Calculated properties

We ran r2SCAN on NiAu2CuSn2 (space group Immm) (+0.75% uniaxial strain along [001]) and found that its lowest optical phonon frequency at Γ (imaginary shown as negative) is 51.23 1/cm.